Computed values

[HISS] tetragonal NbRbCs2OF5 (No. 107), (100) facet, 13.3-Å-thick slab: theoretical band gap = 0.00 eV
[DFT-LDA] Zr2TiN2 (C2/m), (100) surface, 9.2 Å film: theoretical band gap = 0.00 eV
[r2SCAN meta-GGA] tetragonal NiFeCaSi2 (No. 119), (100) facet, 5.8-Å-thick slab: theoretical band gap = 0.00 eV
[HSE06 hybrid DFT] tetragonal GaIn2As2Sb (No. 119), (100) facet, 4.3-Å-thick slab: theoretical band gap = 1.25 eV
[HSE06 hybrid DFT] triclinic RuFeSc10 (No. 2): theoretical band gap = 0.00 eV
[HSE06 hybrid DFT] Ni6CoHf2, (001) surface slab, thickness ≈ 12 Å, indices referred to the ordered cell, Pt substituted for the outermost Ni: theoretical band gap = 0.00 eV
[HSE06 hybrid DFT] hexagonal Hf8Ti (No. 191): theoretical band gap = 0.00 eV
[HSE06 hybrid DFT] orthorhombic HgCd3S4 (No. 38): theoretical band gap = 1.58 eV
[HISS] monoclinic Hf2TaS4Te2 (No. 8): theoretical band gap = 0.00 eV
[r2SCAN+SOC] rhombohedral Pt3B2 (No. 167), (10-10) facet, 5.1-Å-thick slab: theoretical band gap = 0.00 eV
[HISS] TiTe (P4/nmm), sheet, 3 layers: theoretical band gap = 0.00 eV
[HSE06 hybrid DFT] Ni2AuIn2 (P4/mbm), (101) surface, 12.0 Å film: theoretical band gap = 0.00 eV
[HSE06 hybrid DFT] Au6Ag2In (C2/m), (010) surface, 6.3 Å film: theoretical band gap = 0.00 eV
[HSE06 hybrid DFT] Bi3Pd2Sr2, (100) surface slab, thickness ≈ 11 Å, indices referred to the ordered cell, P substituted for the outermost Bi: theoretical band gap = 0.00 eV
[HSE12] tetragonal In2CuAsTe2 (No. 119), (100) facet, 4.4-Å-thick slab: theoretical band gap = 1.47 eV
[HSE12+SOC] TaRhCoZn (I-4m2), (100) surface, 6.0 Å film: theoretical band gap = 0.00 eV
[DD-r2SCANH] tetragonal BiVLu2O8 (No. 82): theoretical band gap = 4.14 eV
[HSE06 hybrid DFT] Zn2IrGe, (0001) surface slab, thickness ≈ 8 Å, indices referred to the ordered cell, Cu substituted for the outermost Zn: theoretical band gap = 0.00 eV
[HSE06 hybrid DFT] triclinic ZnMg5Ge3O12 (No. 1): theoretical band gap = 5.04 eV
[r2SCAN meta-GGA] monoclinic SnVHf2S8 (No. 10), ultrathin sheet, 2 ML: theoretical band gap = 0.22 eV
[HISS] monoclinic UNa2O3 (No. 12), (010) facet, 10.2-Å-thick slab: theoretical band gap = 1.45 eV
[HSE06 hybrid DFT] tetragonal Rh8Nb (No. 139), (001) facet, 3.8-Å-thick slab: theoretical band gap = 0.00 eV
[DFT-LDA] monoclinic Sb4S2SeTe3 (No. 8): theoretical band gap = 0.48 eV
[vdW-DF3-opt1] rhombohedral ZrHf3S8 (No. 166): theoretical band gap = 0.98 eV